DFT results

| compound | space group | system | theory | remark | result |
|---|---|---|---|---|---|
| Ni2Mo3W3 | #99 | neutral point defect Ni_{Mo} (next to 6 Mo, 4 Ni and 2 W), pure-element reservoirs, 32-atom supercell | hybrid DFT (HSE06) | doubtful: it includes the strain energy of another functional's geometry | defect formation energy -0.05 eV |
| Al6Au5Ag3 | #38 | - | DFT (r2SCAN) | - | D(E) averaged from about 0.4 eV below to about 0.4 eV above EF 0.199 states/eV per atom; mixing energy relative to Au4Al3 and Ag4Al3 in the I4/mmm structure -19.35 meV per atom |
| Y2CF2 | #164 | (11-20) facet, 9.1 Å thick film | HSE03+SOC | - | electron affinity χ 1.74 eV |
| AgPt8 | #139 | - | HLE17 | - | D(E) averaged from about 0.2 eV below to about 0.2 eV above EF 1.284 states/eV per atom |
| Al3Ga4P3As4 | #8 | point defect Hg_{Al} (next to 2 As and 2 P), sublattice concentration 1/6 | DFT-PBEsol | doubtful | cell spin magnetic moment 0.254 Bohr magnetons; largest atomic spin magnetic moment 0.026 Bohr magnetons |
| Ta3Sr4LiO12 | #229 | - | MACE-MPA-0 (machine-learned potential) | - | V/N 13.4 Å³ per atom |
| PdY2Ge | #11 | (010) facet, 12.8 Å thick film | DFT-PBEsol | - | work function Φ 3.43 eV |
| NbBiBa2O6 | #15 | point defect Ge_{Bi}, sublattice concentration 1/4 | MACE-MPA-0+D3(BJ) (machine-learned potential) | doubtful | substitution energy E_sub -0.28 eV |
| MoTaO4 | #65 | (100) facet, 6.9 Å thick film | DFT (r2SCAN) | - | specific surface energy 1.04 J m-2 |
| PtMg2SrGe | #107 | - | optPBE-vdW | - | D(E) averaged from about 0.4 eV below to about 0.4 eV above EF 0.450 states/eV per atom |
| Ru5Pt4 | I4/mmm | (110) surface, 11.5 Å film | HISS | doubtful: it includes the strain energy of another functional's geometry | specific surface energy 2.62 J m-2 |
| HgCd7S7Se | #8 | point defect Ga_{Cd} (site 4 of 5), sublattice concentration 1/14 | r²SCAN-L | doubtful: it includes the strain energy of another functional's geometry | substitution energy E_sub 0.79 eV |